Calculated properties

With DFT-r2SCAN, we obtain for KHfF5 (space group Pnma) a formation energy of -3.77 eV/atom. With DFT-r2SCAN, we obtain for NaFe2Ni3 (space group P6/mmm) a magnetic moment of 1.32 μB/atom. With r²SCAN+rVV10, we obtain for Na2LaBiTe4 (space group C2/m) a volume of 33.2 Å³/atom. Calculations on Cs2FeAuCl6 (space group I4/mmm) with r²SCAN+rVV10 yield a formation energy of -1.50 eV/atom. Calculations on Eu2Hf2O5S2 (space group I4/mmm) with DFT-PBEsol yield an energy to lift an f electron into the empty bands, in the Hubbard-I limit of 8.6 eV. With DFT-r2SCAN, we obtain for Th3CdN (space group Pm-3m) a bulk modulus of 95 GPa. With DFT-HSE06, we obtain for AgAuI2 (space group P-42m) a calculated band gap of 2.39 eV. With DFT-PBE, we obtain for Sb2O3 (diantimony trioxide) (space group P-3m1) a density of 6.66 g/cm³, an energy above competing phases of 341 meV/atom and a cohesive energy of 3.89 eV/atom. In experiments on Sb2O3 (phase not stated), the density is 5.67 g/cm³ (powder, white pigment, printed as relative density) and the cohesive energy is 4.14 eV per atom (heats of formation). With r²SCANh, we obtain for Li5NCl2 (space group R-3m) a volume of 13.4 Å³/atom. Calculations on KMnO4 (space group Pnma) (no spin) with DFT-r2SCAN yield a density of 2.85 g/cm³ and a cohesive energy of 4.13 eV/atom. As measured, KMnO4 (Pnma) has a cohesive energy of 2203.8 kJ/mol (enthalpy of atomisation at 298.15 K). As measured, KMnO4 (orthorhombic, Pnma) has a density of 2703 kg/m³, or 2.703 g/cm³ (298 K). With DFT-r2SCAN, we obtain for CsNaSnO3 (space group Cmcm) a shear modulus of 20 GPa and a Young's modulus of 55 GPa. Calculations on NiCr2Se4 (space group C2/m) with DFT-r2SCAN yield a density of 5.96 g/cm³, an energy above competing phases of 3 meV/atom and a cohesive energy of 3.79 eV/atom. Calculations on LiYFeH6 (space group F-43m) with DFT-PBE yield a formation energy of -0.50 eV/atom. Calculations on C2H5OCl (space group P2_1) with r²SCAN+D4 yield a density of 1.33 g/cm³ and an energy above competing phases of 383 meV/atom. Calculations on PbHgTe2 (space group Pnma) with DFT-HSE06 yield a calculated least direct gap of 1.44 eV. Calculations on GdAu (space group Immm) with DFT-r2SCAN yield a lead of parallel spins over the best other order of -5.6 meV per magnetic atom.